Calculated properties

When thermal ALD of NiAl on Al/Ni-terminated NiAl(110) from Ni(acac)2, then Al(CH3)2Cl, then H2 (doses: 10 Pa for 2 s then 100 Pa for 10 s then 100 Pa for 10 s, with 5 s purges, acac: acetylacetonate) is calculated with a mean-field microkinetic model on optB88-vdW//rev-vdW-DF2 (worse than guessing on published processes) (remark: this model missed its lab check; the model has no sink for the precursor's carbon, so any that stays limits growth; saturation is unsure, as dense layers rebuild the surface; self-limited growth, with solid Al2O3 favoured), the net Al growth per cycle (300 °C) is 0.99 atoms/nm² and the net Ni growth per cycle (300 °C) is 0.83 atoms/nm².
When thermal ALD of Ni2Al3 on Al-terminated Ni2Al3(10-11) from NiCp(NO), then AlH3(N(CH3)3) (doses: 10 Pa for 2 s then 100 Pa for 10 s, with 5 s purges) is calculated with a mean-field microkinetic model on RPBE//rev-vdW-DF2 (worse than guessing on published processes) (remark: this model missed its lab check; growth from the precursor alone may be false; the model has no sink for the precursor's carbon, so any that stays limits growth; saturation is unsure, as dense layers rebuild the surface; the cycles deposit an excess of the co-reactant's metal, with solid Al2O3 favoured; the co-reactant alone keeps depositing its own metal), the net Al growth per cycle (400 °C) is 1e+07 atoms/nm² and the net Ni growth per cycle (400 °C) is 0.061 atoms/nm².